Compound & Symmetry & Case & expt. & Theory & Remark & Result \\
\hline
ZnGeIn4O8 & R3m & - & - & LDA & - & formation energy from the elements -1.6 eV per atom \\
monoclinic SnAg₅ & C2 & - & - & AM05 & - & V/N 18 Å³/atom \\
trigonal ZnMgS₂ & P3m1 & at 8 GPa & - & HSE06+BSE & - & n(589 nm) with excitonic effects 2.402 \\
trigonal Al₃In₃Sb₂As₄ & P3m1 & (112̄0) in-plane biaxial strain of -3% & - & HSE & - & computed direct gap E_g,dir 0.913 eV; ΔE vs. the undeformed cell 19.50 meV atom⁻¹; mean in-plane stress σ_∥ (positive = tensile) -3.806 GPa \\
MgRhPdGa & F-43m & - & - & GGA-PBEsol & - & softest optical mode frequency at q = 0 (negative if unstable) 153.2 cm^-1 \\
Ir2Ga3 & P-3m1 & - & - & HSE & - & softest optical mode frequency at q = 0 (negative if unstable) 115.8 cm^-1 \\
orthorhombic BeRbCl₃ & Cmc2₁ & +2.4% axial strain in the [001] direction & - & r²SCAN & without LO-TO splitting & highest optical phonon frequency at Γ 632 cm^-1 \\
rhombohedral WYN₃ & R3c & - & - & SCAN & - & computed E_gap 1.9 eV \\
rhombohedral AlPtIrTa & R3m & with the lattice vectors of TaIrCoAl & - & HSE & - & N(E) within ~0.4 eV of E_F 0.625 states/eV per atom \\
hexagonal Mn₂CSb & P6₃/mmc & with the lattice vectors of Nb₂CSb & - & r²SCAN & without LO-TO splitting & highest optical phonon frequency at Γ 371 cm^-1 \\
cubic Al & Fm3̄m & -1.2% axial strain in the [111] direction & unstrained Al (Fm-3m): band gap 0 eV (a metal, no gap) & HSE & - & computed E_gap 0.0 eV \\
tetragonal MnV₂ & I4/mmm & -1.5% biaxial strain parallel to (110), zero out-of-plane strain & - & PET-OMat-S (machine-learned potential) & - & softest optical mode frequency at q = 0 (negative if unstable) 233.5 cm^-1 \\
rhombohedral HfIn₂ZnO₆ & R3 & - & - & GGA-PBEsol & - & elastic tensor component C13 106.5 GPa; elastic tensor component C33 210.3 GPa; elastic tensor component C44 45.74 GPa; polycrystalline Poisson's ratio ν (Hill average) 0.350; polycrystalline P-wave velocity 5.483 km/s; transverse acoustic velocity v_T in polycrystalline form 2.633 km/s \\
tetragonal In₄GeSb₂Se & I4̄2m & - & - & r²SCAN+rVV10+SOC & - & formation energy from the elements -0.2 eV per atom \\
K2GeSnBi2 & P3m1 & - & - & HISS & without LO-TO splitting & highest optical phonon frequency at Γ 194 cm^-1 \\
cubic GaCu₂Ti & F4̄3m & - & - & GGA-PBEsol & - & N(E) within ~0.2 eV of E_F 0.509 states/eV per atom; Fermi-surface average of v_F 3.819 10⁵ m/s; G_H 44.75 GPa; Young's modulus (Voigt–Reuss–Hill average) 121.7 GPa; elastic tensor component C11 165.2 GPa; elastic tensor component C12 134.4 GPa \\